crystal & symmetry & case & method & remark & result \\
\hline
Nb6Zn7 & R-3m & dilute Fe solute & r2SCAN & it replaces Zn; with a chemical potential of -0.38 eV for the replaced atom & solution energy relative to the elemental solute 0.34 eV \\
rhombohedral Ca$_{2}$InPd$_{3}$ & No. 166 & (0001) face, terminated by In over Ca & r2SCAN & - & WF 3.74 eV \\
wurtzite AlN & P63mc & Ga on Al's site next to Mg on Al's site & PBE0 & - & E$_{b}$ for (Ga$_{Al}$–Mg$_{Al}$)[0] formed from Ga$_{Al}$[0] + Mg$_{Al}$[0] (positive means attraction) 0.02 eV; E$_{b}$ for (Ga$_{Al}$–Mg$_{Al}$)[-] formed from Ga$_{Al}$[0] + Mg$_{Al}$[-] (positive means attraction) -0.02 eV \\
monoclinic Na$_{3}$Se$_{4}$Si & No. 14 & - & r2SCAN+rVV10 & - & mean atomic volume 25.7 A^3/atom \\
Cu3InTiTe4 & P21/m & Ti vacancy, in the growth that favours it most & r2SCAN+rVV10 with HSE06 band edges & further charges may be stable; By its imaginary polar vibration the perfect crystal would distort at 0 K, and these numbers are for the undistorted form & ΔH$_{f}$ (E$_{F}$ = E$_{VBM}$ + E$_{g}$/2) 1.26 eV \\
cubic O$_{8}$Ti$_{3}$Zn$_{2}$ & - & nitrogen at the oxygen position, Wyckoff 8c, x = 0.39, y = 0.39, z = 0.39 & r2SCAN with HSE06 band edges & further charges may be stable & no-phonon line energy for electron trapping by the defect in charge state 0 2.90 eV; Franck–Condon shift for electron capture at charge 0 1.12 eV; average phonon energy ⟨ħω⟩ for electron trapping at a defect of charge 0 65 meV; lower limit of the Huang-Rhys parameter for electron capture at q = 0 17.3; classical nonradiative multiphonon (NMP) barrier for electron capture in charge state 0 0.71 eV; luminescence band maximum for radiative capture of an electron by the defect with charge 0 1.78 eV \\
hexagonal BCo$_{6}$Si$_{2}$ & No. 189 & (10$\bar{1}$0) face, terminated by Co over Si & r2SCAN & - & direction-averaged surface stress (tensile positive) 2.9 N/m \\
MgP4 & P21/c & P vacancy, site 4e at 0.4 0.61 0.1 & r2SCAN with HSE06 band edges & - & unpaired-spin count for q = +1 0.00; unpaired-spin count for q = 0 1; unpaired-spin count for q = -1 0.00 \\
tetragonal AgInMg$_{2}$Te$_{4}$ & No. 121 & (0 0 1) face, terminated by a half-occupied layer of Mg over 2 Te, from the bulk band edges & r2SCAN+rVV10 & - & ionisation energy 6.41 eV \\
monoclinic CH$_{3}$O$_{3}$PSn & No. 14 & (0 1 0) face, terminated by H over H and C, from the bulk band edges & HSE06 & - & electron affinity χ 1.33 eV \\
CaSe2O5 & Pbca & interstitial Ca & r2SCAN with HSE06 band edges & further charges may be stable & ZPL (h⁺ capture at q = 0) 2.58 eV; relaxation energy E$_{rel}$ (hole capture, initial charge 0) 1.61 eV; avg. phonon energy (h⁺ capture at q = 0) 34 meV; classical hole capture barrier from the configuration coordinate diagram (initial charge 0) 0.15 eV; emission peak energy for radiative hole capture in charge state 0 0.98 eV; luminescence band width at room temperature for capture of a hole by the defect with charge 0 0.72 eV \\
orthorhombic CuPdS$_{3}$Sb & No. 19 & tellurium at the antimony position & r2SCAN with HSE06 band edges & - & unpaired-spin count for q = +1 0.00; unpaired-spin count for q = 0 1; unpaired-spin count for q = -1 0.00 \\
3C-CSi & - & iron at the carbon position & r2SCAN with HSE06 band edges & - & ZPL (h⁺ capture at q = 0) 1.74 eV; relaxation energy E$_{rel}$ (hole capture, initial charge 0) 0.39 eV; avg. phonon energy (h⁺ capture at q = 0) 74 meV; Huang–Rhys factor S (lower bound, hole capture, q = 0) 5.2; classical hole capture barrier from the configuration coordinate diagram (initial charge 0) 1.19 eV; emission peak energy for radiative hole capture in charge state 0 1.36 eV \\
monoclinic CaO$_{8}$V$_{3}$ & No. 12 & (0 0 1) face, terminated by a half-occupied layer of Ca over O, from the bulk band edges & HSE06 & - & ionisation energy 6.23 eV \\
HfO2 & - & N migration by the vacancy mechanism, monoclinic, on O's site, paired with a vacancy of O, charge -1 & RPA+ on r2SCAN's orbitals & this method missed its lab check & energy barrier to migration along [0 1 0] 3.33 eV \\
bulk Janus 3R-MoSSe & - & selenium vacancy & DD-RSH-CAM & - & (-/0) acceptor level above the valence band 0.64 eV; (-/0) acceptor level below the conduction band 0.70 eV; (2-/-) double acceptor level above the valence band 1.08 eV; (2-/-) double acceptor level below the conduction band 0.26 eV \\
rhombohedral BiS$_{2}$Tl & No. 166 & thallium on the bismuth site, in the growth environment that most promotes this defect & r2SCAN+rVV10 with HSE06 band edges & further charges may be stable & ΔH$_{f}$ (E$_{F}$ = E$_{VBM}$ + E$_{g}$/2) 0.13 eV \\
moganite (O$_{2}$Si) & - & phosphorus at the silicon position, 8f (0.17, 0.25, 0.15), growth conditions giving the lowest defect formation energy & r2SCAN with HSE06 band edges & - & ΔH$_{f}$ (E$_{F}$ = E$_{VBM}$ + E$_{g}$/2) 0.21 eV \\
W$_{0.95}$Pt$_{0.05}$Se$_{2}$ & No. 194 & random alloy & HSE06 & - & calculated energy gap 0.63 eV \\
monoclinic BaPd$_{2}$S$_{4}$ & No. 11 & self-trapped hole & r2SCAN & no self-trapped carrier was found & self-trapping energy 0.00 eV \\
triclinic C$_{22}$H$_{24}$CuN$_{4}$O$_{4}$ & No. 2 & (1 1 $\bar{1}$) face, terminated by O (out of CONH) over a half-occupied layer of C$_{2}$O$_{2}$H$_{4}$, 2 C, CH$_{3}$, CNH (out of CONH) and CH, from the bulk band edges & HSE06 & - & electron affinity χ 3.53 eV \\
hafnon (HfO$_{4}$Si) & - & phosphorus-nitrogen pair (P$_{Si}$–N$_{O}$) & PBE0 & N_O–P_Si(+6) may not be converged; N_O–P_Si(+5) may not be converged; the host may rearrange around N_O–P_Si(+6) & (5+/6+) transition level above the valence band 0.66 eV \\
NdCu4Al8 & I4/mmm & (101) surface, ending in half a plane of Al over Al and Cu2Al2 & r2SCAN & - & WF 4.34 eV \\
monoclinic Cu$_{2}$MgSe$_{3}$SiTe & No. 8 & copper vacancy, in the growth environment that most promotes this defect & r2SCAN with HSE06 band edges & - & ΔH$_{f}$ (E$_{F}$ = E$_{VBM}$ + E$_{g}$/2) 0.00 eV \\